- clean Pt(111), reaction Ru(chd)(CO)3 → C9H7O3Ru* + H* (by C-H scission; Ru(chd)(CO)3 = tricarbonyl(1,3-cyclohexadiene)ruthenium), 1.07 nm² supercell, gas pressure 10 Pa: transition-state theory on optB88-vdW//r2SCAN+rVV10 (remark: r2SCAN+rVV10 missed its lab check on sticking probabilities; its electronic state is in doubt; other bonds change too; with estimated vibrations) common logarithm of the rate coefficient for the reverse process (per second) at 250 °C 4.2